Simulation summary

At the HSE06 level, Ni$_{2}$Co$_{3}$Mn$_{3}$ (Immm) (remark: doubtful: the cell isn't fully relaxed) shows a near-Fermi-level density of states (DOS, window half-width ≈ 0.2 eV) of 0.301 states/eV per atom, a degree of spin polarisation around E$_{F}$ of -29.12 % and a largest local spin magnetic moment μ$_{spin}$ of 3.890 μB.
According to r2SCAN, Fe3Co2 (P-3m1) (-1.5% biaxial strain in the (0001) plane) has a near-Fermi-level density of states (DOS, window half-width ≈ 0.2 eV) of 0.298 states/eV per atom, a degree of spin polarisation around E$_{F}$ of -40.57 % and a largest local spin magnetic moment μ$_{spin}$ of 2.986 μB.
According to PBEsol, Al$_{2}$WTi$_{2}$ (C2/m) (-2.4% biaxial strain in the (001) plane) has a near-Fermi-level density of states (DOS, window half-width ≈ 0.2 eV) of 0.627 states/eV per atom, an E$_{strain}$ of 17.80 meV per atom and a mean biaxial stress (tension positive) of -7.942 GPa.
At the HSE06 level, Co2HfGe2 (I4/mmm) shows a near-Fermi-level density of states (DOS, window half-width ≈ 0.2 eV) of 0.290 states/eV per atom.
According to TM, TiTa2Ge2 (P4/mbm) has a near-Fermi-level density of states (DOS, window half-width ≈ 0.2 eV) of 0.327 states/eV per atom.
At the HSEsol level, Al$_{2}$PtBa (Cmcm) shows a near-Fermi-level density of states (DOS, window half-width ≈ 0.2 eV) of 0.478 states/eV per atom.
According to r²SCAN+rVV10, Rh$_{5}$Hf (Cmmm) has a near-Fermi-level density of states (DOS, window half-width ≈ 0.2 eV) of 1.087 states/eV per atom.
At the OFR2 level, IrMoTiSi$_{3}$ (Amm2) shows a near-Fermi-level density of states (DOS, window half-width ≈ 0.2 eV) of 0.569 states/eV per atom.
At the vdW-DF2 level, Al$_{2}$Cu$_{3}$Co$_{3}$ (Amm2) shows a near-Fermi-level density of states (DOS, window half-width ≈ 0.2 eV) of 0.877 states/eV per atom, a degree of spin polarisation around E$_{F}$ of -50.10 % and a largest local spin magnetic moment μ$_{spin}$ of 0.943 μB.
At the MGGAC level, AgTa$_{3}$ (Cmmm) (at 8 GPa) shows a near-Fermi-level density of states (DOS, window half-width ≈ 0.2 eV) of 0.754 states/eV per atom and an average v$_{F}$ of 4.205 10⁵ m/s.
At the LDA level, Al$_{4}$Cu$_{2}$Pt (C2/m) shows a near-Fermi-level density of states (DOS, window half-width ≈ 0.2 eV) of 0.353 states/eV per atom.
According to r²SCAN+rVV10, NiCo$_{5}$NbTa (P4/mmm) has a near-Fermi-level density of states (DOS, window half-width ≈ 0.2 eV) of 0.826 states/eV per atom.
According to HSE06, ZrU$_{2}$ (P6/mmm) has a near-Fermi-level density of states (DOS, window half-width ≈ 0.2 eV) of 1.072 states/eV per atom and an average v$_{F}$ of 3.185 10⁵ m/s.
According to HSE06, AlCo$_{4}$Hf$_{3}$ (R$\bar{3}$m) has a near-Fermi-level density of states (DOS, window half-width ≈ 0.2 eV) of 0.258 states/eV per atom, a degree of spin polarisation around E$_{F}$ of 38.90 %, a VRH shear modulus G of 95.47 GPa, a Hill-averaged Young's modulus of 228.1 GPa, an elastic stiffness coefficient c$_{11}$ of 265.1 GPa and an elastic stiffness coefficient c$_{12}$ of 59.05 GPa.
According to LDA, GeTe2 (I4/mcm) has a near-Fermi-level density of states (DOS, window half-width ≈ 0.2 eV) of 0.287 states/eV per atom.
According to HSE06, AuCu3-type YSn3 (Pm-3m) has a near-Fermi-level density of states (DOS, window half-width ≈ 0.2 eV) of 0.415 states/eV per atom and an average v$_{F}$ of 7.979 10⁵ m/s.